Computed values

At the DFT-r2SCAN level, Y$_2$Fe$_{17}$C$_3$ (space group R-3m) shows a site-projected magnetic moment of Y of -0.12 μB and a site-projected magnetic moment of C of -0.13 μB. At the DFT-r2SCAN level, SrCa2 (space group P-3m1) shows a site-projected magnetic moment of Sr of 0.12 μB and a site-projected magnetic moment of Ca of 0.05 μB. According to DFT-r2SCAN, PuB4O8 (space group C2/c) has a site-projected magnetic moment of Pu of 3.63 μB. According to DFT-r2SCAN, UFe3B2 (space group P6/mmm) has a site-projected magnetic moment of U of -1.97 μB, a site-projected magnetic moment of Fe of 1.30 μB and a site-projected magnetic moment of B of -0.09 μB. At the DFT-r2SCAN level, Ti$_2$CrCoRh$_2$Al$_2$ (space group P-4m2) shows a site-projected magnetic moment of Ti of -0.10 μB, a site-projected magnetic moment of Cr of 2.60 μB and a site-projected magnetic moment of Co of -1.51 μB. According to DFT-r2SCAN, VRh$_5$Zn$_4$ (space group P4/mmm) has a site-projected magnetic moment of V of 0.77 μB. According to r²SCAN+rVV10, Rb$_3$AmP$_2$S$_8$ (space group P2$_1$) has a site-projected magnetic moment of Am of 5.90 μB. According to r²SCAN+U, Nb$_4$VO$_{12}$ (space group P1) has a site-projected magnetic moment of V of 0.76 μB.